When C₁₂H₁₁NO₃S₂ (P2₁) is calculated with r2SCAN+rVV10, the 2p orbital population per N atom (occupied states) is 2.8, the N 2p-band center vs. VBM (occupied states) is -7.04 eV, the 3p orbital population per S atom (occupied states) is 4.0 and the S 3p-band center vs. VBM (occupied states) is -2.58 eV.

When Al₅CuY₃ (P6̄2m) is calculated with r2SCAN, the atomic volume is 20.3 Å3/atom.

We ran r2SCAN+rVV10 on Au₂Ba₄AsP (P2/m) and found that its shear modulus μ is 15.3 GPa, its tensile modulus is 39.2 GPa, its ν is 0.28, its mass per unit volume is 5.98 g cm⁻³, its bulk modulus is 28.9 GPa and its A^U is 2.2.

When Ir₂MnHf (Pmmm) is calculated with r2SCAN, the average atomic basin volume of hafnium from Bader analysis is 11.7 Å^3, the average atomic basin volume of manganese from Bader analysis is 10.3 Å^3 and the average atomic basin volume of iridium from Bader analysis is 20.5 Å^3.